{"formula": "FeAl6", "sg": "Cmcm, orthorhombic", "case": "(110) slab, non-spin-polarized", "xc": "r2SCAN", "work function [eV]": 4.5}